| Compound | System | Theory | Remark | Result |
|---|---|---|---|---|
| hydroxylated α-cristobalite SiO2(101) (single silanols, 4.9 OH/nm²) | reaction O-SiH2(NEt2)* + H2O → O-SiH(NEt2)(OH)* + H2 (co-reactant's ligand exchange; following O-H* + SiH2(NEt2)2 → O-SiH2(NEt2)* + HNEt2; the grafted Si is bonded to one O of the surface), simulation cell of area 1.63 nm² | transition-state theory on HSE06-D3(BJ)//r2SCAN+rVV10 with a ωB97M-V cluster correction | r2SCAN+rVV10 missed its lab check on barriers; a higher saddle may lie on the way | log10 k for the surface reaction of the adsorbed reactant (k in s⁻¹, 300 °C) -2.9; log10 k for the surface reaction of the adsorbed reactant (k in s⁻¹, 400 °C) -0.8 |
| amorphous 3:1:2 indium-gallium-zinc oxide | O atom (bonded to 2 In, 1 Ga and 1 Zn; 2.83 Å from the defect) at an O vacancy holding two H (charge 0; as two H on metals; the missing O was bonded to 4 In; nearest metals In at 2.1 Å, In at 2.2 Å, In at 2.5 Å, In at 2.5 Å and Ga at 3.6 Å) | HSE06 on r2SCAN geometries | such values missed their lab check; a learned potential made the glass | ¹⁷O quadrupole coupling constant (C_Q) -2.50 MHz |
| hexagonal La2O3 (0001), bare before modification, with 0.8 O/nm² substituted by 2 Cl each | reaction O(surface) + Cl2(g) → 2 Cl(surface) + 1/2 O2(g), cell area 1.20 nm² | r2SCAN+rVV10 | not checked against measurements | mean energy of reaction for building up this coverage from zero -2.12 eV |
| V_O near the SiO2/Si0.5Ge0.5(001) interface, Si0.5Ge0.5 strained to Si | 0.9 Å into the Si0.5Ge0.5 from interface 1, total charge 0, reaction: Si-Si + H2O → Si-OH + H-Si | r²SCAN | one path at one site in one model; the bonds that change differ from those named; not checked against measurements | reverse activation energy 1.52 eV |
| β-Si3N4 (0001) facet functionalized with OH at 6.0/nm² and NH at 6.0/nm² | surface O atom (bonded to H and Si, and to Al of the adsorbate; donating an H bond to N; 0.1 Å below the adsorbate-free surface's top heavy atom) beside intact adsorbed AlMe3, surface concentration Γ = 0.67 nm⁻² | r2SCAN+rVV10 | the surface is metastable, as it has a lower form | bonded O–H distance 1.01 angstrom; bonded O–Si distance 1.66 angstrom; bond length between surface O and adsorbate Al 1.96 angstrom; H···N distance of the donated hydrogen bond 1.68 angstrom |
| 4H-SiC with a nitrided SiO2 dielectric on its polar faces | O atom (bonded to 2 Si at 1.62 to 1.68 Å with an angle of 118°; 3.1 Å from the defect's centre; 4.0 Å into the amorphous SiO2 from the interface at the Si face (0001) of 4H-SiC) at interstitial H (charge +1; 1.4 Å into the amorphous SiO2 from the interface at the Si face (0001) of 4H-SiC) in a stack | HSE06 ΔSCF | atoms' shifts narrowly missed their lab check; one small model of the interface | O 1s core-level shift relative to the same atom in the defect-free structure 0.91 eV |
| Ru-segregated Mo(110)/3C-SiC(111) coincidence interface, Si-terminated | areal solute density 1/0.84 nm⁻², commensurate 6:5 surface cells, θ = 19.5°, ε(SiC) = 2.3%, 0.2% | r²SCAN | not checked against measurements; an idealized interface, with no sites tried inside the SiC; includes a transfer of charge that parted faces wouldn't have | surface segregation energy E_seg^surf relative to substitution in bulk Mo, solute on the SiC fracture surface (negative if bound) -0.43 eV |
| SiH-CH2 at a corner of Si4(CH2)6 (other corners bearing H, cluster model of SiC) + OH⁻ in water, Si-C bond cleavage | extra explicit H2O: 3, etchant: 1 mol/L, pathway: direct, no adduct | LC-ωPBE-D3(BJ)/SMD//B3LYP-D4 | this method missed its lab check | ΔG of the reactant complex vs. separated reactants (25 °C) 34.1 kJ mol⁻¹; Gibbs energy of the first transition state relative to the separated reactants (Si-O forms and Si-C breaks, 25 °C) 147.7 kJ/mol; ΔG of the intermediate vs. separated reactants (bond broken, new group bound to the center, 25 °C) 133.1 kJ mol⁻¹; ΔG of TS2 vs. separated reactants (H transfer, 25 °C) 133.9 kJ mol⁻¹; Gibbs free energy change from the separated reactants to the product complex at 25 °C -55.0 kJ mol⁻¹ |